First-principles data

formula, space group, method, remark, relative energy vs. R32 ordering [meV atom⁻¹]
ScLuO3, R-3, PBEsol, doubtful: it includes the strain energy of another functional's geometry, -4.955
GaAlO3, R-3, MACE-MPA-0 (machine-learned potential), -, -1.406